Computed values

With PBEsol, we obtain for Na2PbSe2 in P-3m1 a volume of 26.8 Å³/atom. With r2SCAN, we obtain for HfVSi2C4 in P3m1 a volume of 11.9 Å³/atom. Calculations on Sr2Au2MgO2Se2 in I4/mmm with MACE-MPA-0+D3(BJ) (machine-learned potential) yield a volume of 17.6 Å³/atom. Calculations on LiCd2InTe4 in I-42m with r2SCAN yield a volume of 34.3 Å³/atom.